DFT results

SiH₃OH* dissociation to SiH₃* + OH* on Mo₅Si₃(110)-Si was studied in RPBE//rev-vdW-DF2 (remark: not checked against measurements), where its energy of reaction with all species adsorbed separately equals -0.21 eV.

hydrolytic silicon–silicon bond rupture facilitated by ethane-1,2-diamine in a Si(OH)₃-SiH₃ cluster representing silicon in aqueous medium (explicit solvation by 3 further H2O, 1 mol dm⁻³ etchant, by an associative mechanism) was studied in ωB97M-V/C-PCM//B3LYP-D4 (remark: this method missed its lab check), where its Gibbs energy of activation at 25 °C taken as the largest increase from the reactants or any preceding minimum equals 44.6 kJ mol⁻¹ and its lg(k/s⁻¹) per bond from Eyring theory at 25 °C and c(etchant) = 1 mol/L equals 5.0.

The complex formed by a vacant N site and Al substituting for Si (Va_N–Al_Si) in sinoite (Si₂N₂O) (charge +1, spin 1/2, about C1 symmetry, nucleus: Si with 1 O at 1.59 Å and 2 N at 1.69 Å, 3.12 Å from the atom with the most spin) was studied in hybrid DFT (HSE06) (remark: this charge is never the stable one; not fully relaxed), where its local spin population from Voronoi analysis equals 0.275 electrons, its net s-electron spin within the atom's projector augmented-wave sphere equals 0.017 electrons, its l = 1 component of the spin population in the atom's PAW sphere equals 0.051 electrons and its atomic d spin population ρd (PAW sphere) equals 0.016 electrons.

Within hybrid DFT (HSE06), (Mg, Zr)-codoped wurtzite AlN (12.5% and 12.5% of cation sites, respectively) with consecutive basal planes filled in turn by the dopants (no external stress, supercell composition Al₃₆Mg₆Zr₆N₄₈) (remark: this method missed its lab check) is found to have a calculated band gap (counting any defect levels) of 3.29 eV.

Within r2SCAN + defect scattering theory, a vacant Al site (Va_Al) in Al₅Mo [R3̄c] (Al site, Wyckoff 12c) (remark: not checked against measurements) is found to have an average residual resistivity per at.% over crystal directions, dilute limit of 11.3 μΩ cm per at.%, a Δρ0,a/c in the dilute limit of 11.3 μΩ cm per at.% and a c-axis residual resistivity per atomic percent in the dilute limit of 11.2 μΩ cm per at.%.

Within scalar-relativistic r2SCAN, the aluminum–vanadium neutral-atom pair in isolation (screened-to-unscreened ratio of the internuclear potential, for the lowest state found) (remark: not checked against measurements) is found to have a screening function Φ(R = 0.45 Å) of 0.0918, a screening function Φ(R = 0.5 Å) of 0.0752, a screening function Φ(R = 0.6 Å) of 0.0531 and a screening function Φ(R = 0.7 Å) of 0.0398.

Lu-doped wurtzite Al₀.₆₇Sc₀.₃₃N with Lu on 16.7% of cation sites (unstressed single-domain crystal, disorder represented by a single Al₂₄Sc₁₆Lu₈N₄₈ quasirandom cell) was studied in DFT (PBEsol) (remark: the same calculation in r2SCAN+rVV10 missed its lab check), where its piezoelectric coefficient d33 equals 86.4 pm/V, its piezoelectric coefficient d31 equals -30.0 pm/V, its piezoelectric coefficient d15 equals -1.7 pm/V and its d33,f piezo coefficient of a clamped thin film (c-axis direction) equals 26.17 pm/V.

The etch step (*O)2SiF(OH) + HF(g) + HF(g) → (*O)2SiF2 + HF(g) + H2O(g) (HF replacing OH, with a second HF as the proton's relay) on a-SiO₂ surface, OH coverage 4.1 nm⁻² (four-coordinate silicon site, initial bond distances 1.59 Å to fluorine and 1.59, 1.61 and 1.63 Å to oxygen, 1.45 nm² cell) was studied in ωB97M-V//r2SCAN+rVV10 with a CCSD(T) cluster correction (remark: r2SCAN+rVV10 missed its lab check on barriers; one patch of a glass that a learned potential made; one site of one small amorphous model; the reference surface relaxed to a lower form; the surface is metastable, as it has a lower form), where its reaction barrier with respect to the adsorbed reactant equals 0.86 eV, its ETS − E_separated reactants equals -0.08 eV, its Ea,rev (from the adsorbed products) equals 1.07 eV and its overall barrier height with desorption, max(Ej − Ei) for state j after state i equals 0.89 eV.

Within rev-vdW-DF2, CH₂C(O)CHC(CH₂)O* dissociation to CH₂C(O)CHC(CH)O* + H* on N/Rh(111) with 4.0 N atoms/nm² (in-plane cell area 1.01 nm²) is found to have a C–H distance in the transition state, breaking bond of 1.62 Å, a modulus of the imaginary harmonic frequency of the transition structure on a rigid slab of 739 1/cm, a transition-state net Bader charge of the adsorbate of -0.56 e and an E_ZPE(TS) − E_ZPE(IS) of -0.17 eV.

an intermediate of the gas-phase ligand exchange RuOF4 + AlCl3 → RuOClF3 + AlCl2F (singlet, with both the old and the new bonds) was studied in ωB97X-D3(BJ), where its ΔS(298 K, 1 bar) relative to separated reactants equals -161.4 J/(mol K) and its total Hirshfeld charge of the reactant 1 fragment equals 0.00 e.

NbSiAs [P4/nmm] (r2SCAN-relaxed structure) was studied in DFT (PBEsol), where its specific Sharvin conductance, (001) plane equals 0.130 ×10¹⁵ S/m², its specific Sharvin conductance, (100) plane equals 0.163 ×10¹⁵ S/m², its specific Sharvin conductance, (110) plane equals 0.161 ×10¹⁵ S/m², its specific Sharvin conductance, (101) plane equals 0.163 ×10¹⁵ S/m² and its specific Sharvin conductance, (111) plane equals 0.161 ×10¹⁵ S/m².

The etch step (*N)2(*NH)GeF + HCl(g) → (*N)2GeClF···*NH2 (HCl adding across the Ge-N back bond (to *NH); Ge in place of the reacting Si atom) on (0001) face of beta-Si₃N₄ carrying 6.0 NH₂ and 6.0 NH groups per square nanometer (simulation cell of 1.50 nm²) was studied in HSE06-D3(BJ)//r2SCAN+rVV10 (remark: not checked against measurements), where its ΔE_rxn from isolated reactants to product equals -0.09 eV.

MoC [P6̄m2] was studied in DFT (r2SCAN), where its mean Bader charge on molybdenum equals 1.29 e and its mean Bader charge on carbon equals -1.29 e.

HfO₂ (Pca2₁) (film constrained in plane to the (101) net of the polar phase, biaxially strained by -1%, in its own energetically favored orientation) was studied in r2SCAN+rVV10, where its ECN of Hf equals 6.8, its mean bond distance of Hf to its bonded neighbours equals 2.125 Å, its ECN of O equals 3.4 and its mean bond distance of O to its bonded neighbours equals 2.123 Å.

Within transition-state theory on r2SCAN+rVV10, one H2 molecule in fluorinated silica glass (SiOF) at 7 at.% F (simulated as Si₃₆F₈O₆₈) (single-cell bottleneck in a ring containing 11 silicon and 11 oxygen atoms, center-to-nearest-atom distance 2.19 Å in the pristine glass, closest approach 2.29 Å between H and O) (remark: not checked against measurements; the glass is a bond-switching model; uncertain by an order of magnitude or more; a real film may be far more permeable) is found to have a log₁₀[P/(mol m⁻¹ s⁻¹ Pa⁻¹)] (that cell, dilute gas, 25 °C) of -17.3, a log₁₀[P/(mol m⁻¹ s⁻¹ Pa⁻¹)] (that cell, dilute gas, 200 °C) of -15.6, a log₁₀[P/(mol m⁻¹ s⁻¹ Pa⁻¹)] (that cell, dilute gas, 400 °C) of -14.6 and a log₁₀[P/(mol m⁻¹ s⁻¹ Pa⁻¹)] (that cell, dilute gas, 900 °C) of -13.6.

Within DD-PBE0, the O-site Cl dopant in amorphous InGaZnO (In/Ga/Zn = 1/1/4) (mean of the values at the individual sites) (remark: a learned potential made the glass; not checked against measurements; some of its traps are shallow in r2SCAN, and may ionise in a larger cell) is found to have a charge-state transition level (-1/+1) under the CBM of -0.29 eV.